SnTiSi₂O₈ (space group No. 143) (lattice parameters set to GeSnSi₂O₈ values) was studied in DFT (PBE), where its mean nearest-neighbor separation equals 1.703 angstrom and its average distance from the Ti site to its 4 nearest neighbors equals 1.807 angstrom.
CoCu (space group C2/m) (+1.6% uniaxial strain along [100], other dimensions held) was studied in DFT (PBE), where its mean nearest-neighbor separation equals 2.469 angstrom, its minimum first-shell distance around Cu equals 2.490 angstrom and its longest Cu–X distance (X = first-shell neighbor) equals 2.640 angstrom.